Task: estimate the HSE06@PBE result for tetragonal ZnPbPF(100) (space group No. 129) (4.0 Å film).
Answer: conduction band minimum below the vacuum level 2.72 eV

Q: What does r2SCAN+D3(BJ) give for alpha-aluminium hydride(112̄0) (6.7 Å film)?
A: The conduction band minimum below the vacuum level is 4.04 eV.

Task: estimate the rSCAN result for the (11-20) surface of SnGe2SeTe2 (space group P3m1) (4.2 Å film).
Answer: conduction band minimum below the vacuum level 4.02 eV

Task: estimate the DFT (PBE) result for rhombohedral BeK₄PAs(112̄0) (space group No. 160) (5.7 Å film).
Answer: conduction band minimum below the vacuum level 1.47 eV

Q: What does HSE06@PBE give for orthorhombic hafnium zirconate(010) (space group No. 59) (5.4 Å film)?
A: The conduction band minimum below the vacuum level is 1.52 eV.

Q: What does hybrid DFT (HSE06) give for rhombohedral ScNaSTe(112̄0) (space group No. 160) (6.0 Å film)?
A: The conduction band minimum below the vacuum level is 3.19 eV.

Q: What does DFT-LDA give for CuPt-ordered AlGaAs₂(112̄0) (4.1 Å film)?
A: The conduction band minimum below the vacuum level is 3.97 eV.

Q: What does hybrid DFT (HSE06) give for monoclinic InAl₃AsBi₃(010) (space group No. 8) (8.9 Å film)?
A: The conduction band minimum below the vacuum level is 3.72 eV.

Q: What does DFT (PBEsol) give for trigonal In₃NP₂(112̄0) (space group No. 156) (5.9 Å film)?
A: The conduction band minimum below the vacuum level is 4.50 eV.

Task: estimate the PBEsol+D3(BJ) result for a sheet of Ge2CO2 (space group I-4m2) (2 layers).
Answer: conduction band minimum below the vacuum level 5.85 eV

Task: estimate the HSE06@PBE result for trigonal ZnCdTe₂(112̄0) (space group No. 156) (4.5 Å film).
Answer: conduction band minimum below the vacuum level 2.97 eV

In the lab, CdSe (wurtzite, P63mc) shows an electron affinity of 4.95 eV (300 K).
Q: What does HSE06@PBE give for cubic cadmium(II) selenide(110) (space group No. 216) (10.8 Å film)?
A: The conduction band minimum below the vacuum level is 4.19 eV.

Q: What does DFT (PBEsol) give for a two-dimensional (2D) nanosheet of AlGaO₃ (remark: doubtful)?
A: The conduction band minimum below the vacuum level is 6.96 eV.

Task: estimate the DFT (PBEsol) result for alpha-germanium(111) (13.1 Å film, hydrogen-capped).
Answer: conduction band minimum below the vacuum level 4.06 eV

Q: What does PBE+D3 give for rhombohedral AlInO₃(112̄0) (space group No. 161) (7.7 Å film)?
A: The conduction band minimum below the vacuum level is 4.89 eV.

Q: What does DFT (PBEsol) give for cubic SnOS(001) (space group No. 198) (8.6 Å film)?
A: The conduction band minimum below the vacuum level is 5.33 eV.

Task: estimate the DFT-LDA result for the (110) surface of rutile MgF2 (space group P42/mnm) (13.1 Å film).
Answer: conduction band minimum below the vacuum level 3.42 eV

Q: What does r2SCAN+D3(BJ) give for a two-dimensional (2D) nanosheet of rhombohedral TiZrHfS₆ (space group No. 146) (2 layers)?
A: The conduction band minimum below the vacuum level is 5.53 eV.

Q: What does DFT (PBE) give for a sheet of WMoTe4 (space group Cm) (1 layer)?
A: The conduction band minimum below the vacuum level is 3.69 eV.

Task: estimate the DFT (PBE) result for the (001) surface of GeSi3 (space group P2/m) (13.4 Å film, hydrogen-capped).
Answer: conduction band minimum below the vacuum level 3.54 eV

Q: What does vdW-DF-cx give for a slab cut parallel to the (112̄0) plane of aluminium nitride (about 8 Å thick)?
A: The conduction band minimum below the vacuum level is 2.99 eV.

Q: What does DFT (PBE) give for tetragonal thallium monoselenide(101) (space group No. 140) (10.3 Å film)?
A: The conduction band minimum below the vacuum level is 4.38 eV.

Q: What does HSE06@PBE give for a sheet of GeO (space group P4/nmm) (3 layers)?
A: The conduction band minimum below the vacuum level is 3.34 eV.

Task: estimate the HSE06@PBE result for a two-dimensional (2D) nanosheet of monoclinic GaIn₅Se₆ (space group No. 8) (1 layer) (remark: doubtful).
Answer: conduction band minimum below the vacuum level 4.10 eV

Q: What does DFT-LDA give for a two-dimensional (2D) nanosheet of orthorhombic BiAgOCl₂ (space group No. 63) (1 layer)?
A: The conduction band minimum below the vacuum level is 3.86 eV.

Task: estimate the DFT (PBEsol) result for rhombohedral Al₂GaIn₂As₅(112̄0) (space group No. 160) (8.3 Å film).
Answer: conduction band minimum below the vacuum level 4.08 eV

Q: What does DFT (PBE) give for a slab cut parallel to the (010) plane of Hg₂CdTe₃ (about 14 Å thick ({110} on the underlying cubic axes), with S for the outermost Te)?
A: The conduction band minimum below the vacuum level is 4.90 eV.

Task: estimate the hybrid DFT (HSE06) result for a sheet of GeSb2Se2Te2 (space group R3m) (1 layer) (remark: doubtful: the step to a band edge, which was taken from another method's bands, may not hold here).
Answer: conduction band minimum below the vacuum level 4.21 eV

Q: What does PBEsol+D3(BJ) give for a two-dimensional (2D) nanosheet of monoclinic BiSb₃Se₃Te₃ (space group No. 8) (2 layers) (remark: doubtful)?
A: The conduction band minimum below the vacuum level is 4.98 eV.

As measured, MgO (rocksalt, Fm-3m) has an electron affinity of 0.85 eV (300 K).
Task: estimate the PBE+D3 result for the (001) surface of MgO (space group Fm-3m) (8.5 Å film).
Answer: conduction band minimum below the vacuum level 1.63 eV

In experiments on Ga2O3 (C2/m), the electron affinity is 4 eV (approximate).
Task: estimate the DFT (PBE) result for α-gallia(0001) (4.5 Å film).
Answer: conduction band minimum below the vacuum level 3.81 eV

Task: estimate the hybrid DFT (HSE06) result for a two-dimensional (2D) nanosheet of trigonal Sn₃ZrSe₈ (space group No. 164) (1 layer).
Answer: conduction band minimum below the vacuum level 5.66 eV